Computed values

Ni19Ge12 (C2) / r²SCAN / net magnetic moment μ: 0.00 μB/atom